Task: estimate the hybrid DFT (HSE06) result for Si substituting for As near the interface of Al2O3 with As-terminated In0.5Ga0.5As(001) (3.8 Å into the In0.5Ga0.5As from interface 1, the upper As-terminated (001) face of In0.5Ga0.5As against Al2O3) (remark: one site in one model; shallow levels aren't counted).
Answer: equilibrium defect charge state across the full band gap of In0.5Ga0.5As -1 e